HSE06-D3(BJ)//r2SCAN+rVV10 predicts that the reaction Cl* + Hf(MeCp)2Me(OMe) → Me* + Hf(MeCp)2Cl(OMe) (Hf(MeCp)2Me(OMe) = methoxo(methyl)bis(methylcyclopentadienyl)hafnium) on chlorinated (-111) face of monoclinic-phase HfO2 with 2.3 singly coordinated and 6.9 bridging Cl ligands per nm² (supercell area of 1.31 nm²) (remark: not checked against measurements; includes the strain of a crowded layer) has an adsorbed-product state energy with respect to the isolated reactants of -0.73 eV, a reaction energy from the separated reactants to the separated products of 0.13 eV and a by-product desorption energy of 0.86 eV.